DFT results

According to rev-vdW-DF2, Sb substituting for As in Ta4AuC2As (P-6m2) (1 in 4) has a N(E) within ~0.4 eV of EF of 0.372 states/eV per atom.
At the DFT (PBEsol) level, the (100) surface of ThOsSi3 (I4mm) (8.4 Å film) shows a N(E) within ~0.2 eV of EF of 0.534 states/eV per atom.